First-principles data

We ran r²SCAN+rVV10 on the band of the antisymmetric Si-H stretch of SiH2 bonded to I and N (one mode per cell) at the reacting site after the step N-H* + SiH2I2 → N-SiH2I* + HI on β-Si3N4(0001) with 6.0 NH2 and 6.0 NH per nm² (1.5 nm² cell) (remark: such values missed their lab check in r2SCAN+rVV10; the product may have lower forms) and found that its harmonic wavenumber is 2238 cm^-1, its Morse-estimated fundamental ν_01 is 2161 cm^-1 and its harmonic wavenumber with deuterium substituted for hydrogen is 1618 cm^-1.

When the band of the umbrella of SiH3 bonded to Si (one mode per cell) at the reacting site before the step SiH3* → SiH* + H2(g) (at two bonded surface atoms (Si-SiH3 and Si-H)) on otherwise H-covered Si(110) (1.3 nm² cell) is calculated with r²SCAN+rVV10, the harmonic wavenumber is 868 cm^-1 and the harmonic wavenumber with deuterium substituted for hydrogen is 642 cm^-1.